Calculated properties

Within transition-state theory on r2SCAN+rVV10 (no better than guessing on published processes), the initial uptake of MoO2Cl2 after the inhibitor 3-hexyne (100 Pa; a full layer wherever it stays) on Cu(111) (clean) vs. a-HfO2 (6.7 OH nm⁻²) (p_precursor = 10 Pa) (remark: this method missed its lab check on sticking probabilities; first steps on ideal surfaces, not a film's selectivity; one patch of a glass that a learned potential made; the limits are for a further step that takes 1 s or no time; this approach missed its lab check on selectivity; uptake on Cu(111) is rough) is found to have a lower bound on the uptake rate on Cu(111) relative to that on HfO2 at 400 °C, as log10 of -2.2, a lower bound on the uptake rate on Cu(111) relative to that on HfO2 at 550 °C, as log10 of -4.8, an upper limit of log10(R_Cu(111)/R_HfO2) for uptake at 400 °C of 0.0 and an upper limit of log10(R_Cu(111)/R_HfO2) for uptake at 550 °C of 0.0.